Computed values

Formula, Symmetry, Case, Functional, Remark, Result
α-cristobalite SiO2(101) slab bearing 4.9 single silanols (≡Si-OH) per square nanometer of surface, -, "band of the Hf-Cl stretch of Cl bonded to Hf (one mode per cell) at the reacting site after the step Zr-O-H* + HfCl4 → Zr-O-HfCl3* + HCl (earlier: ZrCl4 binds at O-H and loses Cl as HCl, then H2O replaces the grafted group's Cl with OH, releasing HCl (three times)), 1.6 nm² cell", r²SCAN+rVV10, "the product may have lower forms; less sure, as it couples to atoms that were held", participation of the named motion in the band 65 %
SiH3SiH2SiH2* dissociation to SiH2SiH2* and SiH3* on the mixed Ni/Si termination of NiSi(010) (b < a < c setting), -, -, harmonic transition-state theory on r²SCAN+rVV10//rev-vdW-DF2, the same calculation in rev-vdW-DF2 missed its lab check on barriers; an adsorbate has partly split, decadic logarithm of the forward rate coefficient in s⁻¹ at 200 °C 7.4; decadic logarithm of the forward rate coefficient in s⁻¹ at 300 °C 8.4; decadic logarithm of the forward rate coefficient in s⁻¹ at 400 °C 9.0
"Ge(100)-(2×1), with one Br on each dimer atom", -, "etch step (*Ge)2(*GeBr)GeBr + MeOH(g) → (*Ge)2(*GeBr)Ge(OCH3) + HBr(g) (MeOH replacing Br), 1.28 nm² cell", r²SCAN+rVV10, -, zero-point energy term in the adsorption energy of the pre-reaction complex 0.01 eV; ZPE correction to the reaction energy (separated reactants → separated products) -0.11 eV
Pt2Al3, No. 164, "suspended 0.58 nm diameter [2-1-10]-oriented nanowire, 7 atoms per repeat, as Al4Pt3", r²SCAN, "magnetic here, unlike the bulk, perhaps spuriously; functionals differ widely on its moments; another spin state competes", density of states at the Fermi level 0.493 states/(eV atom)
H interstitial near SiO2 on both polar faces of Al0.25Ga0.75N, -, "2.4 Å into the amorphous SiO2 from interface 2, the N face, (000-1), of Al0.25Ga0.75N against SiO2, bonded to 1 O at charge +1, bonded to 1 Ga at charge -1", r²SCAN, one site in one model; shallow levels aren't counted; its depth differs with its charge, charge state with minimum formation energy at the Al0.25Ga0.75N VBM 1 e; stable defect charge state at EF = EC of Al0.25Ga0.75N -1 e
RuAl(110) (clean surface), -, "Pt atom (bonded to 4 C, and to 2 Ru and Al of the surface) of intact adsorbed Pt(MeCp)Me3, coverage 1.00 per nm²", PBEsol ΔSCF on r²SCAN+rVV10 geometries, "not checked against measurements; partly dissociated, with a bond stretched by over 18%; at best metastable, as a reacted form is lower; less sure for a transition metal in a compound", "core-level Pt 4f7/2 binding-energy shift (relative to Pt bonded to 8 C in gaseous Pt(MeCp)Me3, after adding the adsorbate-free surface's work function) -1.72 eV"
SiHCl3 adsorbed on the Si-terminated NbSi2(10-12) surface pre-covered by 5.2 I nm⁻², -, 1.53 nm² cell, optB88-vdW//rev-vdW-DF2, the same calculation in rev-vdW-DF2 missed its lab check on clean surfaces; the surface itself rearranges, adsorption energy ΔE_ads (exothermic negative) -0.66 eV
pristine (001) facet of monoclinic-phase ZrO2, -, "ordered monolayer of the alcohol C10H5F17O (R-OH → RO* + H*, R = 1H,1H,2H,2H-perfluorodecyl, H* on a surface anion), 2.48 molecules per nm², 2 per cell", rev-vdW-DF2, -, total number of gauche linkages in the tails 0 per cell; mean count of surface attachment bonds 2 per molecule; average distance from the adsorbate's O to the surface Zr atoms it is bonded to 2.19 Å
silicon dangling bond backed by two Si and one Ge near the interface of SiO2 on Si0.75Ge0.25(110) biaxially strained to Si, -, "0.8 Å into the Si0.75Ge0.25 from interface 2, total charge +1, reaction: Si-H + H on an anion → bare Si + H2", r²SCAN, one path at one site in one model; the H2 is bound to the site; the reactants have a lower arrangement; only H's modes are counted; the same calculation in HSE06 missed its lab check, "ZPE(TS) − ZPE(initial state), H isotope -0.133 eV; ZPE correction to Ea,fwd with D in place of H -0.094 eV; ZPE correction to the reverse activation energy (H) -0.026 eV; zero-point energy correction to the reverse barrier for deuterium -0.018 eV; ΔZPE of reaction for H -0.107 eV; zero-point energy contribution to ΔE of reaction, with deuterium -0.075 eV"
reaction Rh(hfac)(CO)2(g) + 1/2 CH3OH(g) → Rh(s) + 1/2 Hhfac(g) + CF3CHO(g) + 1/4 C2H4(g) + 5/2 CO(g), -, "Hhfac: hexafluoroacetylacetone (enol), hfac: hexafluoroacetylacetonate", r²SCAN+rVV10//rev-vdW-DF2, "this method missed its lab check, putting depositions too far uphill", electronic contribution to the reaction energy 2.73 eV; Gibbs free energy of reaction at 200 °C and 1 bar partial pressure of each gas 0.40 eV; Gibbs free energy of reaction at 300 °C and 1 bar partial pressure of each gas -0.03 eV; Gibbs free energy of reaction at 400 °C and 1 bar partial pressure of each gas -0.46 eV
N2 adsorbed on the clean Pt(111) surface, -, "coverage 0.94 per nm², intact", r²SCAN+rVV10, -, "shortest bond from adsorbate N to surface Pt 1.95 Å; largest N-N bond length change, adsorbed minus free molecule 0.012 Å"
Mg on Ru's site in amorphous Ru80P20, -, mean over sites, RPBE on r²SCAN geometries, not checked against measurements; a learned potential made the glass; sites were chosen for an easy hop of the host's atom, binding energy to a neighboring Ru vacancy (positive = attractive) 0.38 eV
adsorbed cyclic C(CH2CH3)(SiH2)CHCHCHCH on the CoSi2(110) surface exposing both Co and Si, -, -, rev-vdW-DF2, -, net adsorbate charge (Bader partitioning of the electron density) -1.05 e; Δφ on adsorption at 1.21 nm² per adsorbate -0.67 eV; ω_max of the adsorbate (harmonic) 3091 cm-1
lone Pd ad-atom on Mo(100), -, -, RPBE, the same calculation in r2SCAN+rVV10 missed its lab check on metal adatoms, "adatom adsorption energy, E_ads = E(slab+atom) − E(slab) − E(atom) -3.902 eV"
amorphous ternary oxide containing indium and zinc in a mole ratio of 1 to 2, -, "O atom (bonded to 2 In and 2 Zn; 3.90 Å from the defect) at interstitial H (charge -1; as a hydroxyl; nearest metals Zn at 2.3 Å, Zn at 2.5 Å, In at 2.6 Å, In at 2.6 Å and In at 2.8 Å)", LAK on r²SCAN geometries, "such values missed their lab check; a learned potential made the glass; it may ionize in a larger cell; metals trap two of the electrons, and in HSE06 such forms are almost never as stable as charge +1; includes a lasting rearrangement of the glass", ¹⁷O quadrupole coupling C_Q (eQV_zz/h) 2.56 MHz
the reaction SiH3Cl* → SiH3* + Cl* on Si-terminated Mo3Si(110) precovered with 17.0 O per nm², -, 1.35 nm² cell, optB88-vdW//rev-vdW-DF2, "the same calculation in rev-vdW-DF2 missed its lab check on clean surfaces' barriers; the surface itself rearranges; the layer rearranges into a lower form than its reference; it may split as it lands; the layer has a lower arrangement that the search missed; the barrier may be too high, as the path starts above the reactants' lowest state; counts from the reactant's rearranged layer; the top may be too high, as its layer is in a higher form than the reactant's; the search may have missed a lower arrangement of the layer; may include a further rebuilding of the surface", forward activation barrier from the adsorbed reactant 2.89 eV
Si–H bond-breaking reaction of silicon with HF in aqueous media (cluster model: Si(SiH3)3–H), -, "4 further explicit waters, etchant at 1 mol/L, associative path", r²SCAN-D4/SMD//B3LYP-D4, this method missed its lab check, Gibbs energy change ΔG for forming the prereaction complex from the separated reactants at 25 °C 29.2 kJ mol⁻¹; G(adduct intermediate) − G(separated reactants) at 25 °C 82.0 kJ mol⁻¹; G(TS2) − G(separated reactants) for the Si–H bond-breaking and H-transfer step at 25 °C 79.6 kJ mol⁻¹; ΔG of the product complex vs. separated reactants (25 °C) -13.7 kJ mol⁻¹
alpha-quartz GeO2, No. 152, "N at the O position complexed with Al at the Ge position, charge 0, spin 1, about C1 symmetry", DD-PBE0 on HSE06 geometries, such values missed their lab check; not corrected for spin contamination; values under 150 MHz may be the supercell's, spin-spin dipolar zero-field splitting parameter D 52955 MHz; magnitude of the spin-spin contribution to the fine-structure parameter E 118 MHz
rutile SnO2, -, "Ga at the Sn position, net spin 1 μB at charge 0 and 0 μB at charge -1", DD-r²SCAN, such values missed their lab check, emission bandwidth at 0 K for electron capture by a center of charge 0 0.54 eV
bare Cu(100), -, "ordered monolayer of the thiol C6H5F9S (R-SH → RS* + ½ H2, R = 1H,1H,2H,2H-perfluorohexyl)", BEEF-vdW on rev-vdW-DF2 geometries, "not checked against measurements; without the metal adatoms that real thiolates bind; a small difference, which magnifies errors", differential reaction energy per molecule from 2.25 to 2.63 molecules/nm² (negative = favorable) -1.6 eV; differential reaction energy per molecule from 2.63 to 3.16 molecules/nm² (negative = favorable) -1.4 eV
Si(001)-2×1 with adsorbed H on all spectator sites, -, "band of the rock of GeH3 bonded to Sn (2 modes per cell) at the reacting site after the step Ge2H6(g) → GeH3* + GeH3* (at the two atoms of one dimer (bare Si and bare Sn)), 2.4 nm² cell", rev-vdW-DF2, not checked against measurements; the product may have lower forms, "infrared intensity I⊥ (per cell, field perpendicular to the surface plane) 0.2 km/mol"
amorphous Ga2O3, -, "Ga atom (bonded to 5 O; to 4 O without the defect; 2.69 Å from the defect) at interstitial H (charge +1; as a hydroxyl; nearest metals Ga at 2.4 Å, Ga at 2.5 Å, Ga at 2.7 Å, Ga at 3.0 Å and Ga at 3.5 Å)", LAK on r²SCAN geometries, "such values missed their lab check; a learned potential made the glass; includes a lasting rearrangement of the glass; the sign means little, as η is near 1", ⁷¹Ga QCC (C_Q) -14.5 MHz
reaction Ru(dmpd)2* → Ru(CH3C(CH2)CHC(CH2)CH2)(dmpd)* + H* on Ru(10-15) precovered with 11.8 H per nm², -, "1.69 nm² cell, dmpd: 2,4-dimethylpentadienyl", harmonic transition-state theory on rev-vdW-DF2, "this method missed its lab check on clean surfaces' barriers; an adsorbed state may be short-lived; may be too fast, as any rise to the separated fragments isn't counted", decadic logarithm of the forward rate coefficient in s⁻¹ at 200 °C 6.4; decadic logarithm of the forward rate coefficient in s⁻¹ at 300 °C 7.5; decadic logarithm of the forward rate coefficient in s⁻¹ at 400 °C 8.4
hydrogenated amorphous SiC with 42 atomic percent hydrogen (simulated as Si40C44H60), -, "reaction Si-C + HBr → Si-Br + H-C of one molecule with one Si-C bond, at one 1.88 Å bond picked for a low transition state, with the attacked Si bonded to 3 C and 1 Si, and the leaving C to 2 H and 2 Si at angles of 111°, 111° and 112° to the bond", r²SCAN+rVV10, the glass is a bond-switching model, "zero-point correction ΔE_ZPE for the intact molecule adjacent to the bond before reaction (vs. isolated molecule and pristine glass) 0.04 eV; zero-point energy (ZPE) contribution to the transition state energy, referenced to the isolated molecule and the empty glass 0.00 eV; ZPE-corrected minus uncorrected reaction energy (both measured from the free gas and the empty glass) 0.15 eV"